r2SCAN gives intermetallic Co$_5$NiPt$_2$ [Pbam, #55] an asymmetry parameter of the electric field gradient at Ni of 0.25, a Pt-site V$_{zz}$ of 0.92 ×10²¹ V/m² and an asymmetry parameter of the electric field gradient at Pt of 0.80.
HSE06 predicts that Ba$_3$PS [P2$_1$/m, #11] has a calculated E$_g$ (direct) of 0.81 eV.
r2SCAN gives SnHgCu$_2$TeS$_3$ [Cm, #8] an absolute value of the nuclear quadrupole coupling constant of mercury of 31.5 MHz and a highest NQR transition frequency for Hg of 16.3 MHz.
HSE06 with spin–orbit coupling gives hole transport in Pd$_2$Sc$_2$O$_7$ (palladium scandium oxide) [Fd$\bar{3}$m, #227] (remark: The holes are so heavy that they may hop rather than move in bands, which the calculation assumes) a S at carrier concentration 1e+18 cm⁻³ and T = 300 K of 838 μV/K, a S at carrier concentration 1e+19 cm⁻³ and T = 300 K of 639 μV/K, a S at carrier concentration 1e+20 cm⁻³ and T = 300 K of 442 μV/K and a S at carrier concentration 1e+21 cm⁻³ and T = 300 K of 250 μV/K.